First-principles data

When trigonal CaLaIr intermetallic in P3m1 is calculated with PET-MAD-S 1.6 (machine-learned potential), the lowest Γ-point phonon frequency excluding acoustic modes (imaginary reported as negative) is 87.76 cm-1.

When Pt5Tl in Cmmm is calculated with PET-OMat-S (machine-learned potential), the lowest Γ-point phonon frequency excluding acoustic modes (imaginary reported as negative) is 64.39 cm-1.

We ran MACE-MPA-0 (machine-learned potential) on tetragonal ordered Cd₀.₂₅Zn₀.₇₅O in P4̄m2 (uniaxial strain ∥ [001]: -1%) and found that its lowest Γ-point phonon frequency excluding acoustic modes (imaginary reported as negative) is 66.56 cm-1.

We ran PET-OMat-S (machine-learned potential) on V3W2 in I4/mmm and found that its lowest Γ-point phonon frequency excluding acoustic modes (imaginary reported as negative) is 83.00 cm-1.

When monoclinic Cu₂CdSnSe₃Te in Cm (-0.5% (010) biaxial strain) is calculated with PBEsol, the lowest Γ-point phonon frequency excluding acoustic modes (imaginary reported as negative) is 43.33 cm-1.

When cubic CaFeO₃ is calculated with MACE-MPA-0 (machine-learned potential), the lowest Γ-point phonon frequency excluding acoustic modes (imaginary reported as negative) is -57.53 cm-1.

We ran HSE06 on HfPtGa in P63/mmc and found that its lowest Γ-point phonon frequency excluding acoustic modes (imaginary reported as negative) is 32.95 cm-1.

When orthorhombic NH₄At in Imm2 ((001)-plane biaxial strain: +2%, cell clamped out of plane) is calculated with N12, the lowest Γ-point phonon frequency excluding acoustic modes (imaginary reported as negative) is 44.19 cm-1, the mean electronic dielectric constant ε∞ is 2.937 and the isotropically averaged refractive index n(λ → ∞) is 1.714.